Simulation summary

| compound | symmetry | case | functional | remark | result |
|---|---|---|---|---|---|
| A15 AuNb3 | - | +1.5% biaxial strain in the (111) plane | LDA | - | mean density of states in a window of roughly ±0.2 eV centred on EF 1.376 states/eV per atom; strain energy 4.827 meV/atom; average in-plane stress (tensile positive) 3.117 GPa |
| Ba2Bi3 | Immm | +2% biaxial strain in the (001) plane | v2-sregTM | - | mean density of states in a window of roughly ±0.2 eV centred on EF 0.487 states/eV per atom |
| monoclinic Ge5C3 | #8 | +1% biaxial strain in the (001) plane | LDA | - | mean density of states in a window of roughly ±0.2 eV centred on EF 0.105 states/eV per atom; strain energy 1.929 meV/atom; average in-plane stress (tensile positive) 2.318 GPa |
| rhombohedral Li2Si | #166 | - | HISS | - | mean density of states in a window of roughly ±0.2 eV centred on EF 0.147 states/eV per atom |
| MgY3C | Pm-3m | +2% uniaxial strain along [110] | AM05 | - | mean density of states in a window of roughly ±0.2 eV centred on EF 1.361 states/eV per atom; strain energy 2.353 meV/atom; uniaxial stress (tension positive) 1.774 GPa |
| rhombohedral AlGa3As3N | #160 | - | HSE06 | - | mean density of states in a window of roughly ±0.2 eV centred on EF 0.042 states/eV per atom |
| α-IrV | #65 | -1.2% uniaxial strain along [010] | r2SCAN | - | mean density of states in a window of roughly ±0.2 eV centred on EF 0.502 states/eV per atom; mean magnitude of the group velocity on the Fermi surface 3.137 10⁵ m/s; strain energy 2.047 meV/atom; uniaxial stress (tension positive) -3.786 GPa |
| hexagonal MoSiC2 | #186 | - | HSEsol+SOC | - | mean density of states in a window of roughly ±0.2 eV centred on EF 0.217 states/eV per atom |
| NaCu2 | Fd-3m | - | r2SCAN | - | mean density of states in a window of roughly ±0.2 eV centred on EF 0.263 states/eV per atom; Drude plasma energy ħω_p averaged over directions 5.838 eV; product of resistivity and electron mean free path, averaged over directions 12.53 10⁻¹⁶ Ω m² |
| hexagonal Al3Cu2Y | #191 | - | r²SCAN+SOC | - | mean density of states in a window of roughly ±0.2 eV centred on EF 0.233 states/eV per atom |
| rhombohedral IrHf3Zr2 | #166 | on the lattice of Zr2Ti3Ir | optB88-vdW | - | mean density of states in a window of roughly ±0.2 eV centred on EF 0.794 states/eV per atom |
| trigonal Ga2Au2ScY | #164 | - | HSE06 | - | mean density of states in a window of roughly ±0.2 eV centred on EF 0.279 states/eV per atom |
| monoclinic TiMoSe2Te2 | #10 | - | LDA (VWN) | - | mean density of states in a window of roughly ±0.2 eV centred on EF 0.779 states/eV per atom |
| tetragonal MoZrN | #129 | -0.5% uniaxial strain along [110] | HSE06 | - | mean density of states in a window of roughly ±0.2 eV centred on EF 0.320 states/eV per atom |
| orthorhombic Ru2WTi | #63 | - | OFR2 | - | mean density of states in a window of roughly ±0.2 eV centred on EF 0.944 states/eV per atom |
| rhombohedral Al2AuBa2 | #166 | - | HSE12 | doubtful | mean density of states in a window of roughly ±0.2 eV centred on EF 0.674 states/eV per atom |
| tetragonal Cr2HfN | #129 | on the lattice of HfV2N | optB88-vdW | - | mean density of states in a window of roughly ±0.2 eV centred on EF 0.662 states/eV per atom |
| monoclinic MnAgO2 | #12 | +1% biaxial strain in the (100) plane | PBEsol | not the ground state | mean density of states in a window of roughly ±0.2 eV centred on EF 0.236 states/eV per atom; mean magnitude of the group velocity on the Fermi surface 2.275 10⁵ m/s; near-EF spin polarization 23.72 %; largest local magnetic moment (spin contribution) 3.321 μB; strain energy 1.472 meV/atom; average in-plane stress (tensile positive) 1.774 GPa |
| Ru5Si | Cmmm | - | optB88-vdW | - | mean density of states in a window of roughly ±0.2 eV centred on EF 1.031 states/eV per atom |
| trigonal Zr3S4Te2 | #164 | +1% biaxial strain in the (0001) plane | rVV10 | - | mean density of states in a window of roughly ±0.2 eV centred on EF 0.270 states/eV per atom; strain energy 1.808 meV/atom; average in-plane stress (tensile positive) 1.182 GPa |
| NiAl4Si | P4/mmm | - | AM05 | - | mean density of states in a window of roughly ±0.2 eV centred on EF 0.321 states/eV per atom |
| Ti2TaNbRu4 | P4/mmm | - | r²SCAN+D3(BJ) | - | mean density of states in a window of roughly ±0.2 eV centred on EF 0.870 states/eV per atom |
| hexagonal PdTi6As2 | #189 | - | LDA | - | mean density of states in a window of roughly ±0.2 eV centred on EF 0.798 states/eV per atom |
| L11 PdPt | #166 | - | HSE03 | - | mean density of states in a window of roughly ±0.2 eV centred on EF 1.253 states/eV per atom; mean magnitude of the group velocity on the Fermi surface 4.764 10⁵ m/s |